Ni3Al/Ge(001) metal-semiconductor junction; r2SCAN with HSE06 band edges (remark: this method failed its lab check); Φ_Bn 0.44 eV; Φ_Bp 0.21 eV
HfN(111)//GaN(0001) interface, S on N site, 2.85×10¹⁴ per cm²; DFT-r2SCAN (remark: the cell has a built-in field; a lone dopant may differ; an idealized interface; this method failed its lab check on Si and Ge); electron Schottky barrier height 0.35 eV; hole barrier height 2.00 eV